First-principles data

Ba2HfZrAs4 (P4mm) by PBE (remark: doubtful: it includes the strain energy of another functional's geometry) => heat of formation -1.06 eV per atom
Li₃AuCr₂O₆ (C2/m) by PBE+U => heat of formation -1.86 eV per atom
Cs₃ScI₆ (Fm3̄m) by PBE => heat of formation -1.55 eV per atom
Ru3CoAl6 (P3m1) by PBE (remark: doubtful: it includes the strain energy of another functional's geometry) => heat of formation -0.42 eV per atom
Ti₂PtCu (P4/mmm) by PET-OMat-S (machine-learned potential) => heat of formation -0.47 eV per atom
ZnSnS₂ (P4mm) by LDA => heat of formation -0.36 eV per atom
ZnSnGe2O7 (C2) by LDA => heat of formation -1.90 eV per atom
rock-salt HfN (Fm-3m) by PET-MAD-S 1.6 (machine-learned potential) => heat of formation -1.91 eV per atom [expt.: formation enthalpy = -88.2 kcal/mol (B1, 298 K)]